DFT results

1. zinc-blende InP, Pd$_{\mathrm{In}}$ center, total spin moment of 2 μB in the -1 charge state and 1 μB in the -2 charge state: HISS (remark: the spin is unsure; from an extrapolated curve; such barriers missed their lab check, and real ones can be far lower) classical capture barrier from the configuration-coordinate curves (electron capture at charge -1) 0.03 eV, classical capture barrier from the configuration-coordinate curves (hole capture at charge -2) 2.19 eV
2. wurtzite GaN (P6$_3$mc), nearest-neighbor As$_{\mathrm{N}}$–B$_{\mathrm{Ga}}$ pair, total spin moment of 0 μB in the +2 charge state and 1 μB in the +1 charge state: DD-r²SCAN (remark: one vibration describes it poorly; such barriers missed their lab check, and real ones can be far lower) classical capture barrier from the configuration-coordinate curves (hole capture at charge +1) 0.01 eV
3. 4H-SiC, pair made of a vanadium-on-Si substitution and the H interstitial, k configuration on the Si sublattice, M(q = -1) = 1 μ_B, M(q = -2) = 2 μ_B: DD-r²SCAN (remark: such barriers missed their lab check, and real ones can be far lower) classical capture barrier from the configuration-coordinate curves (electron capture at charge -1) 0.25 eV, Marcus capture barrier (electron capture at charge -1) 0.23 eV
4. zinc-blende ZnS (F-43m), P on S's site, net spin 1 μB at charge 0 and 0 μB at charge -1: HSE06 (remark: from an extrapolated curve; such barriers missed their lab check, and real ones can be far lower) classical capture barrier from the configuration-coordinate curves (hole capture at charge -1) 0.22 eV
5. rutile SnO2 (P42/mnm), Cu on Sn's site, net spin 2 μB at charge -1 and 1 μB at charge -2: r2SCAN (remark: one charge would lose its carrier to a band; such barriers missed their lab check, and real ones can be far lower) classical capture barrier from the configuration-coordinate curves (electron capture at charge -1) 0.42 eV, classical capture barrier from the configuration-coordinate curves (hole capture at charge -2) 0.82 eV
6. zinc-blende GaAs, nearest-neighbor C$_{\mathrm{As}}$–V$_{\mathrm{As}}$ pair, spin magnetic moments of 0 and 1 μB in charge states 0 and -1, respectively, metastable in charge state 0: HISS (remark: one charge is never the lowest (negative U); from an extrapolated curve; such barriers missed their lab check, and real ones can be far lower) classical capture barrier from the configuration-coordinate curves (hole capture at charge -1) 1.82 eV
7. β-Ga2O3 (C2/m), N on O's site next to a vacancy of O, on the O site with 4 Ga neighbours at a mean 2.01 Å and the O site with 3 Ga neighbours at a mean 1.87 Å, net spin 0 μB at charge +3 and 1 μB at charge +2: r2SCAN (remark: the pair isn't bound at some charges; one charge would lose its carrier to a band; the host also self-traps holes; such barriers missed their lab check, and real ones can be far lower) classical capture barrier from the configuration-coordinate curves (hole capture at charge +2) 0.76 eV
8. HfZrO$_4$ (Pc), nearest-neighbor Sc$_{\mathrm{Hf}}$–V$_{\mathrm{O}}$ pair, O site, 2 Hf + 1 Zr neighbours at a mean 2.11 Å, net moment 1 μB at charge 0 and 0 μB at charge -1, metastable form at charge -1: DD-r²SCAN (remark: such barriers missed their lab check, and real ones can be far lower) classical capture barrier from the configuration-coordinate curves (electron capture at charge 0) 0.12 eV, Marcus capture barrier (electron capture at charge 0) 0.08 eV
9. corundum (Al$_2$O$_3$), Re$_{\mathrm{Al}}$ center, total spin moment of 1 μB in the -1 charge state and 0 μB in the -2 charge state: HISS (remark: such barriers missed their lab check, and real ones can be far lower) classical capture barrier from the configuration-coordinate curves (electron capture at charge -1) 0.01 eV, Marcus capture barrier (electron capture at charge -1) 0.01 eV
10. m-HfO$_2$, Fe$_{\mathrm{i}}$ center, total spin moment of 3 μB in the +1 charge state and 2 μB in the 0 charge state: DD-r²SCAN (remark: the carrier changes its orbital on the way; one vibration describes it poorly; from an extrapolated curve; such barriers missed their lab check, and real ones can be far lower) classical capture barrier from the configuration-coordinate curves (electron capture at charge +1) 0.00 eV, Marcus capture barrier (electron capture at charge +1) 0.00 eV
11. ZnTe (F-43m), Sb$_{\mathrm{Zn}}$ center, total spin moment of 1 μB in the 0 charge state and 0 μB in the -1 charge state: HSE06 (remark: one vibration describes it poorly; such barriers missed their lab check, and real ones can be far lower) classical capture barrier from the configuration-coordinate curves (electron capture at charge 0) 0.15 eV, Marcus capture barrier (electron capture at charge 0) 0.00 eV, Marcus capture barrier (hole capture at charge -1) 0.47 eV
12. periclase (MgO), Os$_{\mathrm{Mg}}$ center, total spin moment of 3 μB in the +3 charge state and 2 μB in the +2 charge state: r2SCAN (remark: such barriers missed their lab check, and real ones can be far lower) classical capture barrier from the configuration-coordinate curves (hole capture at charge +2) 0.01 eV, Marcus capture barrier (hole capture at charge +2) 0.01 eV
13. c-Si, nearest-neighbor Au$_{\mathrm{Si}}$–Ge$_{\mathrm{Si}}$ pair, spin magnetic moments of 3 and 2 μB in charge states 0 and -1, respectively, metastable in charge state -1: r2SCAN (remark: the spin is unsure; the pair isn't bound at some charges; the carrier changes its orbital on the way; from an extrapolated curve; such barriers missed their lab check, and real ones can be far lower) classical capture barrier from the configuration-coordinate curves (electron capture at charge 0) 0.01 eV, classical capture barrier from the configuration-coordinate curves (hole capture at charge -1) 0.46 eV
14. zinc-blende BN, C$_{\mathrm{N}}$ center, total spin moment of 1 μB in the 0 charge state and 0 μB in the -1 charge state: HSE06 (remark: from an extrapolated curve; such barriers missed their lab check, and real ones can be far lower) classical capture barrier from the configuration-coordinate curves (hole capture at charge -1) 0.07 eV, Marcus capture barrier (hole capture at charge -1) 0.02 eV
15. beta-Si3N4 (P63/m), Mg on Si's site next to interstitial H, net spin 1 μB at charge 0 and 0 μB at charge -1, in a metastable form at charge -1: HSE06 (remark: from an extrapolated curve; such barriers missed their lab check, and real ones can be far lower) classical capture barrier from the configuration-coordinate curves (hole capture at charge -1) 0.01 eV, Marcus capture barrier (hole capture at charge -1) 0.00 eV
16. InGaZnO$_4$ (P2/m), nearest-neighbor Li$_{\mathrm{Zn}}$–Sn$_{\mathrm{Ga}}$ pair, no cation disorder, net spin moment per supercell 1 μB in charge state +1 and 0 μB in charge state 0: HSE06 (remark: the carrier changes its orbital on the way; such barriers missed their lab check, and real ones can be far lower) classical capture barrier from the configuration-coordinate curves (electron capture at charge +1) 0.48 eV
17. wurtzite AlN (P63mc), Sb on N's site, net spin 2 μB at charge +2 and 1 μB at charge +1: r2SCAN (remark: the spin is unsure; from an extrapolated curve; such barriers missed their lab check, and real ones can be far lower) classical capture barrier from the configuration-coordinate curves (hole capture at charge +1) 0.06 eV
18. monoclinic ZrO$_2$ (P2$_1$/c), Be$_{\mathrm{Zr}}$ center, total spin moment of 1 μB in the -1 charge state and 0 μB in the -2 charge state: HSE06 (remark: it has rearranged away from the named sites; one charge is never the lowest (negative U); the host also self-traps holes; from an extrapolated curve; such barriers missed their lab check, and real ones can be far lower) classical capture barrier from the configuration-coordinate curves (hole capture at charge -2) 0.01 eV, Marcus capture barrier (hole capture at charge -2) 0.03 eV
19. cubic Y2O3 (Ia-3), Ti on Y's site, on the Y site with 6 O neighbours at a mean 2.28 Å, net spin 1 μB at charge +2 and 0 μB at charge +1, in a metastable form at charge +1: HISS (remark: the host also self-traps holes; such barriers missed their lab check, and real ones can be far lower) classical capture barrier from the configuration-coordinate curves (hole capture at charge +1) 0.10 eV
20. tetragonal GeO$_2$, Hg$_{\mathrm{Ge}}$ center, total spin moment of 0 μB in the +2 charge state and 1 μB in the +1 charge state: HSE06 (remark: from an extrapolated curve; such barriers missed their lab check, and real ones can be far lower) classical capture barrier from the configuration-coordinate curves (electron capture at charge +2) 2.24 eV
21. bixbyite In$_2$O$_3$, nearest-neighbor N$_{\mathrm{O}}$–V$_{\mathrm{In}}$ pair, at the In site with 6 O neighbors (average distance 2.19 Å), spin moment 1 μB in the +1 charge state and 2 μB in the 0 charge state, with the +1 charge state in a metastable structure: HSE06 (remark: one charge is never the lowest (negative U); the host also self-traps holes; from an extrapolated curve; such barriers missed their lab check, and real ones can be far lower) classical capture barrier from the configuration-coordinate curves (hole capture at charge 0) 0.06 eV, Marcus capture barrier (hole capture at charge 0) 0.03 eV
22. cubic Sc2O3 (Ia-3), Al on Sc's site, on the Sc site with 6 O neighbours at a mean 2.12 Å, net spin 0 μB at charge 0 and 1 μB at charge -1: HISS (remark: from an extrapolated curve; such barriers missed their lab check, and real ones can be far lower) classical capture barrier from the configuration-coordinate curves (electron capture at charge 0) 0.20 eV, Marcus capture barrier (electron capture at charge 0) 0.21 eV
23. hexagonal La$_2$O$_3$, Cr$_{\mathrm{La}}$ center, spin magnetic moments of 4 and 5 μB in charge states -1 and -2, respectively, metastable in charge state -1: HISS (remark: one charge is never the lowest (negative U); the spin is unsure; such barriers missed their lab check, and real ones can be far lower) classical capture barrier from the configuration-coordinate curves (electron capture at charge -1) 0.03 eV, Marcus capture barrier (electron capture at charge -1) 0.05 eV
24. tetragonal SrTiO$_3$ (I4/mcm), Rh$_{\mathrm{Ti}}$ center, total spin moment of 3 μB in the +2 charge state and 2 μB in the +1 charge state: DD-r²SCAN (remark: the carrier changes its orbital on the way; depends on the cell's size; may include a distortion of the host itself; from an extrapolated curve; such barriers missed their lab check, and real ones can be far lower) classical capture barrier from the configuration-coordinate curves (electron capture at charge +2) 1.53 eV